## gaseous TiCl2(NMe2)2⁺, doublet, cation of: dichlorobis(dimethylamido)titanium
ωB97X-D3(BJ) results
N-Ti-N bond angle: 95 deg